DFT results

Pd2InAl, (110) film, about 9 Å thick, with Hf for the outermost Al
functional: r2SCAN
work function φ: 4.17 eV